Calculated properties

compound; symmetry; method; computed Eg^dir [eV]
trigonal KYSe₂; P-3m1; BLYP; 2.592